DFT results

We ran DFT (r2SCAN) on cubic TiMnCoGe in #216 and found that its electron density-of-states effective mass is 5.1 mₑ, its CB effective density of states at room temperature is 2.9e+20 cm^-3, its energy separation to the next conduction band is 0.14 eV, its hole mass is 0.56 mₑ, its density of states effective mass of holes is 1.1 mₑ and its effective density of states in the valence band at room temperature is 2.7e+19 cm^-3. We ran DFT (r2SCAN) on tetragonal LaPtAuCd2 in #107 and found that its La-site V_zz is 11.2 ×10²¹ V/m², its lanthanum electric field gradient (EFG) asymmetry parameter is 0.00, its magnitude of C_Q(La) is 55.7 MHz, its La NQR frequency ν_NQR (highest line) is 11.9 MHz, its Cd-site V_zz is -4.49 ×10²¹ V/m² and its cadmium electric field gradient (EFG) asymmetry parameter is 0.61. When orthorhombic strontium lutetium oxide (SrLu2O4) in #62 is calculated with DFT (r2SCAN), the B/G ratio is 1.74, the longitudinal sound velocity is 5.29 km/s, the transverse sound velocity is 3.01 km/s, the Debye-averaged speed of sound is 3.35 km/s, the Debye temperature (Θ_D) is 415 K and the minimum lattice thermal conductivity is 1.1 W/(m K). When Ca5Ge2Te2 in Cmce is calculated with r2SCAN+rVV10, the cell volume per atom is 28 Å³/atom. When K3Dy2YTe6 in C2/m is calculated with r2SCAN+rVV10, the electron effective mass along b is 0.41 mₑ, the electron effective mass along a is 0.41 mₑ and the electron effective mass perpendicular to the ab plane is 0.74 mₑ. When monoclinic Cs3SrPu2O9 in #8 is calculated with r2SCAN shifted to the HSE06 gap, the refractive index extrapolated to infinite wavelength is 2.12, the ε_inf is 4.51, the refractive index at 589 nm is 2.25, the birefringence in the long-wavelength limit is 0.106, the refractive-index anisotropy at 589 nm is 0.156 and the direct absorption edge (α = 1 μm⁻¹) is 2.40 eV. We ran DFT (r2SCAN) on tetragonal CaLa2MgCo in #123 and found that its color coordinate L* is 77, its a* (CIELAB colour) is 2, its CIELAB b* is -1 and its C* value in CIELAB color space is 2. We ran r2SCAN+rVV10 on monoclinic TlPbO2Br in #11 and found that its average Tl Bader charge is 1.47 e, its average Pb Bader charge is 1.32 e, its average Br Bader charge is -0.53 e and its average O Bader charge is -1.13 e. We ran DFT (r2SCAN) on rhombohedral ScZr2Fe9 in #166 and found that its normalized volume derivative of the magnetic moment, (V/M)(dM/dV) is 0.87 and its bulk modulus −V(∂P/∂V) is 142 GPa. When rhombohedral SrHfP2 in #166 is calculated with DFT (r2SCAN) (remark: metallic, and in good metals electrons carry most of the heat), the carrier thermal conductivity LσT at room temperature calculated with PBEsol is 23 W/(m K), the B/G ratio is 1.45, the longitudinal sound velocity is 5.16 km/s, the transverse sound velocity is 3.09 km/s, the Debye-averaged speed of sound is 3.42 km/s, the Debye temperature (Θ_D) is 360 K and the minimum lattice thermal conductivity is 0.79 W/(m K). We ran r2SCAN with spin–orbit coupling on Mo2Fe3Co in P63/mmc and found that its orbital magnetic moment of molybdenum with spins along c is 0.002 Bohr magnetons, its orbital magnetic moment of iron with spins along c is 0.050 Bohr magnetons, its orbital magnetic moment of cobalt with spins along c is 0.099 Bohr magnetons, its Mo orbital moment for magnetization along the a axis is 0.005 Bohr magnetons, its Fe orbital moment for magnetization along the a axis is 0.060 Bohr magnetons and its Co orbital moment for magnetization along the a axis is 0.085 Bohr magnetons. When triclinic RbY(SeO3)Cl2 in #2 is calculated with DFT (r2SCAN), the bulk modulus is 28 GPa. We ran r2SCAN+U on rhombohedral LiCa3FeO6 in #167 and found that its electron effective mass is 3.40 mₑ. When triclinic Y2S6O21 in #2 is calculated with DFT (r2SCAN), the mean Bader atomic volume of yttrium is 12.2 Å^3, the mean Bader atomic volume of sulfur is 3.6 Å^3 and the mean Bader atomic volume of oxygen is 15.3 Å^3. We ran r2SCAN+rVV10 on orthorhombic RaMgS2 in #59 and found that its E_above_hull is 3 meV atom⁻¹, its E_coh is 4.41 eV/atom, its theoretical density is 4.94 g/cm³ and its SOC-corrected formation energy is -1.997 eV/atom. We ran DFT (r2SCAN) on hexagonal Zr4AuC2Sb in #187 and found that its plasma frequency ω_p is 3.61 eV, its rms electron group velocity at E_F is 3.66 ×10⁵ m/s, its figure of merit ρ_0λ is 15.3 ×10⁻¹⁶ Ω m², its minimum plasma energy ħω_p is 2.69 eV, its maximum plasma frequency is 3.99 eV and its figure of merit ρλ along the optimal transport axis is 13.3 ×10⁻¹⁶ Ω m². When orthorhombic ScMn6Fe6 in #71 is calculated with DFT (r2SCAN), the average Sc Bader charge is 1.58 e, the average Mn Bader charge is 0.16 e and the average Fe Bader charge is -0.42 e. When the Mössbauer signal from 121Sb nuclei in monoclinic BaPt2SnSb in #11 is calculated with DFT (r2SCAN), the antimony isomer shift referenced to InSb is -0.24 mm/s, the signed quadrupole coupling constant (QCC) of Sb is 8.24 mm/s, the Sb-site V_zz is -18.8 ×10²¹ V/m² and the antimony electric field gradient (EFG) asymmetry parameter is 0.32. We ran r2SCAN+rVV10 on C8H16MnN6O8 in P21/c and found that its site-resolved magnetic moment (Mn) is 4.23 Bohr magnetons. We ran DFT (r2SCAN) on tetragonal Ca2ScRh7P3 in #119 and found that its optical dielectric constant (real part, 633 nm) is -5.8 and its ε″(633 nm) is 20. When orthorhombic LuRuB2 in #62 is calculated with DFT (r2SCAN), the magnitude of C_Q(Ru) is 65.1 MHz, the Ru NQR frequency ν_NQR (highest line) is 17.6 MHz, the B-site V_zz is 0.38 ×10²¹ V/m², the boron electric field gradient (EFG) asymmetry parameter is 0.81, the magnitude of C_Q(B) is 0.370 MHz and the B NQR frequency ν_NQR (highest line) is 0.204 MHz. When InGa2TiBr6 in P-1 is calculated with r2SCAN+U+rVV10, the effective mass of holes at an angle of 24° to [111] is 0.27 mₑ, the m_h* (12° from c) is 0.46 mₑ and the effective mass of holes at an angle of 5° to [1−10] is 7.9 mₑ. We ran r2SCAN+rVV10 on triclinic C24H34N2O12 in #2 and found that its H–O nearest-neighbor distance is 0.98 Å, its H–N nearest-neighbor distance is 1.03 Å, its C–H nearest-neighbor distance is 1.08 Å, its C–O nearest-neighbor distance is 1.23 Å and its nearest-neighbour C–C distance is 1.33 Å. When trigonal ordered Ba0.5Ca0.5MnCl4 in #147 is calculated with r2SCAN+U+rVV10, the electron density-of-states effective mass is 3.9 mₑ, the CB effective density of states at room temperature is 1.9e+20 cm^-3, the energy separation to the next conduction band of the same spin is 0.13 eV, the hole mass is 19 mₑ, the density of states effective mass of holes is 16 mₑ and the effective density of states in the valence band at room temperature is 1.6e+21 cm^-3.